At the r2SCAN on r2SCAN+rVV10 geometries level, a free-standing (001) film of 6 cation layers cut from polar orthorhombic (Pca21) Hf0.5Zr0.5O2 (polar axis c, Hf and Zr in alternate planes, 1×2 cell, with 2 × (OH⁻ added on the positive face and H⁺ added on the negative face), doped with 1 La for Hf and 1 F for O per 53 Å² cell, dopants in the middle layers) (remark: not checked against measurements; includes a lasting rearrangement of the host; includes a rearrangement of a face) shows an E$_{sol}$, La from hexagonal La$_{2}$O$_{3}$ and HF, monoclinic HfO$_{2}$ and H$_{2}$O given off of -0.822 eV per La.